First-principles data

gas-phase reaction SiI2(CH3)2 → SiI2CH2 + CH4 by r²SCAN-D4//PBE0-D3(BJ) (remark: not checked against measurements) -> heat of reaction, ΔH, at 298 K 232.4 kJ mol⁻¹
gas-phase reaction IrHF5 → IrF4 + HF by r²SCAN-D4//PBE0-D3(BJ) (remark: not checked against measurements) -> ΔrH(298 K) -123.2 kJ mol⁻¹
gas-phase ligand-exchange pathway from Ni(tmeda)Cl2 + AlH3 to NiH(tmeda)Cl + AlH2Cl, tmeda: tetramethylethylenediamine by PW6B95-D3(BJ)//ωB97X-D3(BJ) (remark: not checked against measurements; a ground state's spin is unsure) -> reaction enthalpy ΔHr (298 K) 8.0 kJ mol⁻¹
the gas-phase abstraction WF6 + CH3 → WF5 + CH3F by PBE0-D3(BJ)//ωB97X-D3(BJ) (remark: the same calculation in ωB97M-V missed its lab check on transition metals' reaction enthalpies; strong spin-orbit coupling is left out) -> reaction enthalpy ΔHr (298 K) 36.1 kJ mol⁻¹
gas-phase reaction Hf(CH3O)3Cp + Si(OH)(NH2)3 → Hf(OSi(NH2)3)(CH3O)2Cp + CH3OH, second reactant: a molecular model of a silanol on nitride; surface modeled: silicon nitride by PBE0-D3(BJ)//ωB97X-D3(BJ) (remark: not checked against measurements) -> reaction enthalpy ΔHr (298 K) -21.4 kJ mol⁻¹
gas-phase reaction Al(CH3)Cl2 → AlCl + CH3Cl by rev-vdW-DF2//PBE0-D3(BJ) (remark: not checked against measurements) -> heat of reaction, ΔH, at 298 K 268.1 kJ mol⁻¹
gas-phase reaction HfCl4 + Si(CH3)(OSiH3)3 → Hf(CH3)Cl3 + SiCl(OSiH3)3, second reactant: a molecular model of a methyl; surface modeled: a low-k organosilicate by PW6B95-D3(BJ)//ωB97X-D3(BJ) (remark: not checked against measurements) -> reaction enthalpy ΔHr (298 K) 98.0 kJ mol⁻¹
gas-phase addition pathway from MoOCl4 + H2O to Mo(OH)2Cl4 by ωB97M-V//ωB97X-D3(BJ) (remark: not checked against measurements) -> reaction enthalpy ΔHr (298 K) 62.6 kJ mol⁻¹, Gibbs free energy of the products relative to the reactants at 100 °C and 1 bar 118.0 kJ mol⁻¹, Gibbs free energy of the products relative to the reactants at 200 °C and 1 bar 133.0 kJ mol⁻¹, Gibbs free energy of the products relative to the reactants at 300 °C and 1 bar 147.7 kJ mol⁻¹, Gibbs free energy of the products relative to the reactants at 400 °C and 1 bar 162.2 kJ mol⁻¹
the gas-phase reaction CH2C(NH2)NH2 → CH2CNH2 + NH2 by ωB97M(2)//PBE0-D3(BJ) (remark: not checked against measurements) -> heat of reaction, ΔH, at 298 K 432.2 kJ mol⁻¹
gas-phase reaction Al(CH3CH(CH2)CH3)2(iPr-amd) → Al(CH3CH(CH2)CH3)2 + iPr-amd, iPr-amd: N,N'-diisopropylacetamidinate by ωB97M-V//PBE0-D3(BJ) (remark: not checked against measurements) -> heat of reaction, ΔH, at 298 K 525.6 kJ mol⁻¹
the gas-phase reaction MoCl5 + NH3 → MoCl4(NH2) + HCl by r²SCAN-D4//PBE0-D3(BJ) (remark: not checked against measurements) -> ΔrH(298 K) -12.8 kJ mol⁻¹
gas-phase abstraction pathway from WCl5 + SiCl3 to WCl4 + SiCl4 by r²SCAN-D4//ωB97X-D3(BJ) (remark: the same calculation in ωB97M-V missed its lab check on transition metals' reaction enthalpies; strong spin-orbit coupling is left out) -> reaction enthalpy ΔHr (298 K) -172.4 kJ mol⁻¹
the gas-phase silylation AlF3 + SiH2Cl2 → Al(SiHCl2)F2 + HF by PW6B95-D3(BJ)//ωB97X-D3(BJ) (remark: not checked against measurements) -> reaction enthalpy ΔHr (298 K) 167.9 kJ mol⁻¹
gas-phase reaction SnH3(NHMe) → SnH2 + MeNH2 by PBE0-D3(BJ) (remark: not checked against measurements) -> ΔrH(298 K) 67.9 kJ mol⁻¹, entropy change of the reaction at 298 K and 1 bar 141 J/(mol K)
gas-phase reaction WCl5 + SiH(OSiH3)3 → WHCl4 + SiCl(OSiH3)3, second reactant: a molecular model of a hydride; surface modeled: silica by ωB97M-V//ωB97X-D3(BJ) (remark: not checked against measurements; strong spin-orbit coupling is left out) -> reaction enthalpy ΔHr (298 K) -26.4 kJ mol⁻¹, Gibbs free energy of the products relative to the reactants at 100 °C and 1 bar -40.9 kJ mol⁻¹, Gibbs free energy of the products relative to the reactants at 200 °C and 1 bar -44.2 kJ mol⁻¹, Gibbs free energy of the products relative to the reactants at 300 °C and 1 bar -47.3 kJ mol⁻¹, Gibbs free energy of the products relative to the reactants at 400 °C and 1 bar -50.3 kJ mol⁻¹
reaction of TaBr5 with HCl to form TaBr4Cl and HBr in the gas phase by PW6B95-D3(BJ)//ωB97X-D3(BJ) (remark: the same calculation in ωB97M-V missed its lab check on transition metals' reaction enthalpies) -> reaction enthalpy ΔHr (298 K) -1.3 kJ mol⁻¹
gas-phase reaction Al(CH3)3 + Si(OCH3)(OSiH3)3 → Al(CH3O)(CH3)2 + Si(CH3)(OSiH3)3, second reactant: a molecular model of a methoxy group; surface modeled: silica by PBE0-D3(BJ)//ωB97X-D3(BJ) (remark: not checked against measurements) -> reaction enthalpy ΔHr (298 K) -36.3 kJ mol⁻¹
gas-phase abstraction pathway from TiF4 + CH3 to TiF3 + CH3F by CCSD(T)//ωB97X-D3(BJ) (remark: the same calculation in ωB97M-V missed its lab check on transition metals' reaction enthalpies) -> reaction enthalpy ΔHr (298 K) 89.1 kJ mol⁻¹
gas-phase reaction Mo(NEt2)6 + NH3 → Mo(NH2)(NEt2)5 + HNEt2 by PBE0-D3(BJ) (remark: not checked against measurements; a species has a lower, rearranged form) -> ΔrH(298 K) -16.1 kJ mol⁻¹, entropy change of the reaction at 298 K and 1 bar 60 J/(mol K)
gas-phase reaction MoCl5 + Si(OH)2(OSiH3)2 → Mo(OSi(OH)(OSiH3)2)Cl4 + HCl, second reactant: a molecular model of a geminal silanol; surface modeled: silica by r²SCAN-D4//ωB97X-D3(BJ) (remark: not checked against measurements) -> reaction enthalpy ΔHr (298 K) -40.8 kJ mol⁻¹
the gas-phase reaction RhF3 + SiH4 → RhHF2 + SiH3F by PBE0-D3(BJ) (remark: not checked against measurements) -> ΔrH(298 K) -191.4 kJ mol⁻¹, entropy change of the reaction at 298 K and 1 bar 9 J/(mol K)
gas-phase reaction NCCHO → NCCO + H by r²SCAN+rVV10//PBE0-D3(BJ) (remark: not checked against measurements) -> heat of reaction, ΔH, at 298 K 354.1 kJ mol⁻¹
gas-phase reaction SiH3OCH(CH2N(CH3)2)(CH3) → CH3N(CH3)CH2C(CH3)O + SiH4 by r²SCAN+rVV10//PBE0-D3(BJ) (remark: not checked against measurements) -> heat of reaction, ΔH, at 298 K 148.5 kJ mol⁻¹
the gas-phase reaction TeH(SH) → Te + H2S by ωB97M-V//PBE0-D3(BJ) (remark: not checked against measurements; spin-orbit coupling is treated only roughly) -> ΔrH(298 K) 101.4 kJ mol⁻¹, reaction Gibbs free energy at 298 K and 1 bar 71 kJ mol⁻¹, reaction Gibbs free energy at 500 K and 1 bar 50 kJ mol⁻¹, reaction Gibbs free energy at 700 K and 1 bar 30 kJ mol⁻¹